Calculated properties

Q: What does EAM (force field) give for Al3Ni in Pm-3m?
A: The mean atomic volume is 15 A^3/atom.

Q: What does PET-OMAD-S (machine-learned potential) give for TiHf in Pmm2?
A: The mean atomic volume is 19 A^3/atom.

Task: estimate the PBE+D3 result for zinc-blende AlP in F-43m.
Answer: mean atomic volume 21 A^3/atom

Q: What does Tersoff (force field) give for SiGe7 in P-43m (-1% biaxial strain in the (110) plane)?
A: The mean atomic volume is 22 A^3/atom.

Q: What does MACE-MPA-0 (machine-learned potential) give for InGa2Al3N6 in Cm (at 4 GPa)?
A: The mean atomic volume is 12 A^3/atom.

Q: What does PET-OMat-S (machine-learned potential) give for TiFe3Co2 in Cmmm (-2% biaxial strain in the (010) plane)?
A: The mean atomic volume is 12 A^3/atom.

Task: estimate the bond-order (force field) result for Cd2TeSe in Cm (+1.5% strain applied along the [010] axis).
Answer: mean atomic volume 31 A^3/atom

Q: What does PET-OMat-S (machine-learned potential) give for CoWP in Pnma (+3% strain applied along the [010] axis)?
A: The mean atomic volume is 12 A^3/atom.